[SG4] Nb3Zn [Pm-3m, no. 221]: formation energy = 0.0 eV atom⁻¹
[HSE06 hybrid DFT] PtTlF6 [C2/m, no. 12] (remark: doubtful: it includes the strain energy of another functional's geometry): formation energy = -1.5 eV atom⁻¹